Formula  Space group  Case  Functional  Highest spin moment of any atom [μB]  Energy relative to the ferromagnetically initialized state [meV per Cr atom]
CrAsSe  Pca21  spins 90° spiral  LDA+U  3.035  42.26